Simulation summary

Ba₈P₄OF₂ (I4/mmm) was studied in r2SCAN+rVV10, where its nearest-neighbour Ba–O distance equals 2.52 Å, its nearest-neighbour Ba–F distance equals 2.56 Å and its nearest-neighbour Ba–P distance equals 3.16 Å. ScHgCsTe₃ (Cmcm) was studied in r2SCAN+rVV10, where its nearest-neighbour Hg–Te distance equals 2.76 Å, its nearest-neighbour Sc–Te distance equals 2.99 Å and its nearest-neighbour Cs–Te distance equals 3.85 Å. AlBeAcO₄ (I4̄) was studied in r2SCAN meta-GGA, where its nearest-neighbour Be–O distance equals 1.63 Å, its nearest-neighbour Al–O distance equals 1.75 Å and its nearest-neighbour Ac–O distance equals 2.50 Å. Within r2SCAN meta-GGA, Ru₂YGe₂ (I4/mmm) is found to have a nearest-neighbour Ru–Ge distance of 2.42 Å and a nearest-neighbour Y–Ru distance of 3.24 Å. Within r2SCAN meta-GGA, MnHgCu₂S₄ (I4̄2m) is found to have a nearest-neighbour Cu–S distance of 2.27 Å, a nearest-neighbour Mn–S distance of 2.29 Å and a nearest-neighbour Hg–S distance of 2.56 Å. Within r2SCAN meta-GGA, PuK₂RbO₅ (Immm) is found to have a nearest-neighbour Pu–O distance of 1.93 Å, a nearest-neighbour K–O distance of 2.67 Å and a nearest-neighbour Rb–O distance of 3.13 Å. Within r2SCAN+rVV10, C3H6O2 (P21/c) is found to have a nearest-neighbour H–O distance of 1.01 Å, a nearest-neighbour C–H distance of 1.09 Å and a nearest-neighbour C–O distance of 1.23 Å. Within r2SCAN+rVV10, Ta₂Cu₃Fr₃S₈ (C2) is found to have a nearest-neighbour Ta–S distance of 2.26 Å, a nearest-neighbour Cu–S distance of 2.32 Å and a nearest-neighbour Fr–S distance of 3.48 Å. Y2CuTe (Cmcm) was studied in r2SCAN+rVV10, where its Cu–Cu nearest-neighbor distance equals 2.65 Å, its nearest-neighbour Y–Cu distance equals 2.91 Å and its nearest-neighbour Y–Te distance equals 3.08 Å. Within r2SCAN meta-GGA, SnPt₂Mg₃ (Pmc2₁) is found to have a nearest-neighbour Mg–Pt distance of 2.65 Å and a nearest-neighbour Pt–Sn distance of 2.79 Å. SnGa₃In₄ (Pc) was studied in r2SCAN meta-GGA, where its Ga–Ga nearest-neighbor distance equals 2.62 Å, its nearest-neighbour In–Ga distance equals 2.85 Å and its nearest-neighbour Ga–Sn distance equals 2.94 Å. ZrNi3As2 (C2/m) was studied in r2SCAN meta-GGA, where its nearest-neighbour Ni–As distance equals 2.24 Å, its nearest-neighbour Zr–Ni distance equals 2.82 Å and its nearest-neighbour Zr–As distance equals 2.83 Å.